First-principles data

1. LiCs₂PS₄ [P1̄]: r2SCAN r2SCAN gap without the coupling 3.29 eV
2. C₁₈H₁₄O [P2₁]: r2SCAN r2SCAN gap without the coupling 2.69 eV
3. Sr₄KSb₃O₁₂ [Im3̄m]: r2SCAN r2SCAN gap without the coupling 3.18 eV
4. C₁₈H₁₃Br [P1̄]: r2SCAN r2SCAN gap without the coupling 3.44 eV
5. SrTeS₃ [Pnma]: r2SCAN r2SCAN gap without the coupling 1.93 eV
6. CaAl4O7 [C2/c]: r2SCAN r2SCAN gap without the coupling 4.77 eV
7. ordered Cs₀.₅K₀.₃₇₅Na₀.₁₂₅F [R3̄m]: r2SCAN r2SCAN gap without the coupling 6.38 eV
8. Rb₃BAsP [Cc]: r2SCAN r2SCAN gap without the coupling 2.02 eV
9. Ba4ScWReO12 [R3m]: r2SCAN r2SCAN gap without the coupling 2.31 eV
10. GaLi₄F₇ [F4̄3m]: r2SCAN r2SCAN gap without the coupling 7.25 eV
11. C₆H₂₀Br₂N₂O₂ [P1̄]: r2SCAN r2SCAN gap without the coupling 5.55 eV
12. Bi₂HgK₂Cs₂ [R3̄m]: r2SCAN r2SCAN gap without the coupling 0.74 eV
13. zinc difluoride [P4₂/nmc]: r2SCAN r2SCAN gap without the coupling 4.50 eV; vs observed: ZnF2 (P42/mnm): band gap 7.0 eV
14. C₉H₁₅NO₃ [P2₁]: r2SCAN r2SCAN gap without the coupling 4.64 eV
15. beryllium dibromide [Ibam]: r2SCAN r2SCAN gap without the coupling 5.91 eV
16. Mo₂ScBi₃O₁₂ [C2/c]: r2SCAN r2SCAN gap without the coupling 3.10 eV
17. C₅H₁₅Cl₂NPW [P1̄]: r2SCAN r2SCAN gap without the coupling 2.34 eV
18. C₁₂H₁₈N₂O₄ [P2₁]: r2SCAN r2SCAN gap without the coupling 4.41 eV
19. Al₂Cs₃As₃ [P2₁/m]: r2SCAN r2SCAN gap without the coupling 1.52 eV
20. Ba₈As₅Br [I4̄]: r2SCAN r2SCAN gap without the coupling 1.37 eV
21. NaLi8NSe3 [Pm-3m]: r2SCAN r2SCAN gap without the coupling 2.76 eV
22. VRhSn [F-43m]: r2SCAN r2SCAN gap without the coupling 0.63 eV
23. C₃H₈BrNPd [P2₁/c]: r2SCAN r2SCAN gap without the coupling 3.22 eV
24. Y₄CaSi₃O₁₃ [P6₃]: r2SCAN r2SCAN gap without the coupling 5.49 eV